Computed values

Calculations on RuBi4I2 in I4/m with r²SCAN+rVV10 yield an electron effective mass for density of states calculations of 2.3 m0, a N_c at room temperature of 8.7e+19 cm⁻³, an energy separation between the two lowest conduction bands of 0.00 eV, an effective mass of holes of 3.5 m0, a DOS effective mass m*_DOS (holes) of 7.5 m0 and an effective density of states in the valence band at room temperature of 5.2e+20 cm⁻³. Calculations on NaAuP2 in C2/c with r²SCAN yield an electron effective mass for density of states calculations of 0.63 m0, a N_c at room temperature of 1.3e+19 cm⁻³, an energy separation between the two lowest conduction bands of 0.78 eV, an effective mass of holes of 0.33 m0, a DOS effective mass m*_DOS (holes) of 1.5 m0 and an effective density of states in the valence band at room temperature of 4.4e+19 cm⁻³. Calculations on HgUCl4 in C2/c with r²SCAN+rVV10 yield an electron effective mass for density of states calculations of 14 m0, a N_c at room temperature of 1.3e+21 cm⁻³, an energy separation to the next conduction band of the same spin of 0.00 eV, an energy distance to the bottom of the conduction band of opposite spin of 0.73 eV, an effective mass of holes of 1.4 m0 and a DOS effective mass m*_DOS (holes) of 4.7 m0. With r²SCAN+U+rVV10, we obtain for FeAuI4 in I-4 an electron effective mass for density of states calculations of 4.4 m0, a N_c at room temperature of 2.3e+20 cm⁻³, an energy separation to the next conduction band of the same spin of 0.03 eV, an effective mass of holes of 1.7 m0, a DOS effective mass m*_DOS (holes) of 4.9 m0 and an effective density of states in the valence band at room temperature of 2.7e+20 cm⁻³. With r²SCAN+rVV10, we obtain for C12H16Cl2CuN4O2 in P-1 an electron effective mass for density of states calculations of 15 m0, a N_c at room temperature of 1.5e+21 cm⁻³, an energy separation to the next conduction band of the same spin of 1.03 eV, an effective mass of holes of 16 m0, a DOS effective mass m*_DOS (holes) of 8.4 m0 and an effective density of states in the valence band at room temperature of 6.1e+20 cm⁻³. Calculations on SrCaMgCl6 in P-31c with r²SCAN+rVV10 yield an electron effective mass for density of states calculations of 0.43 m0, a N_c at room temperature of 7e+18 cm⁻³, an energy separation between the two lowest conduction bands of 0.50 eV, an effective mass of holes of 3.7 m0, a DOS effective mass m*_DOS (holes) of 8.1 m0 and an effective density of states in the valence band at room temperature of 5.8e+20 cm⁻³. With r²SCAN+rVV10, we obtain for Rb2Cr2UTe6 in C2/m an electron effective mass for density of states calculations of 1.6 m0, a N_c at room temperature of 5e+19 cm⁻³, an energy separation to the next conduction band of the same spin of 0.46 eV, an energy distance to the bottom of the conduction band of opposite spin of 1.20 eV, an effective mass of holes of 1.3 m0 and a DOS effective mass m*_DOS (holes) of 2.0 m0. With r²SCAN+U+rVV10, we obtain for Na2SrVCl6 in R3 an electron effective mass for density of states calculations of 9.5 m0, a N_c at room temperature of 7.4e+20 cm⁻³, an energy separation to the next conduction band of the same spin of 0.00 eV, an energy distance to the bottom of the conduction band of opposite spin of 0.63 eV, an effective mass of holes of 20 m0 and a DOS effective mass m*_DOS (holes) of 17 m0. With r²SCAN+rVV10, we obtain for Rb4Sm3PuS8 in R-3m an electron effective mass for density of states calculations of 8.7 m0, a N_c at room temperature of 6.5e+20 cm⁻³, an energy separation to the next conduction band of the same spin of 0.03 eV, an energy distance to the bottom of the conduction band of opposite spin of 0.34 eV, a DOS effective mass m*_DOS (holes) of 12 m0 and an effective density of states in the valence band at room temperature of 1.1e+21 cm⁻³. Calculations on SrDyAgSe3 in P2_1/m with r²SCAN+rVV10 yield an electron effective mass for density of states calculations of 0.56 m0, a N_c at room temperature of 1e+19 cm⁻³, an energy separation between the two lowest conduction bands of 0.39 eV, an effective mass of holes of 0.83 m0, a DOS effective mass m*_DOS (holes) of 1.5 m0 and an effective density of states in the valence band at room temperature of 4.5e+19 cm⁻³. With r²SCAN, we obtain for NaLi4AuO4 in C2/m an electron effective mass for density of states calculations of 1.6 m0, a N_c at room temperature of 5.2e+19 cm⁻³, an energy separation between the two lowest conduction bands of 2.69 eV, an effective mass of holes of 2.4 m0, a DOS effective mass m*_DOS (holes) of 2.5 m0 and an effective density of states in the valence band at room temperature of 1e+20 cm⁻³. Calculations on AgZn2GaO4 in I-42m with r²SCAN yield an electron effective mass for density of states calculations of 0.19 m0, a N_c at room temperature of 2.1e+18 cm⁻³, an energy separation between the two lowest conduction bands of 4.98 eV, an effective mass of holes of 3.7 m0, a DOS effective mass m*_DOS (holes) of 9.6 m0 and an effective density of states in the valence band at room temperature of 7.5e+20 cm⁻³.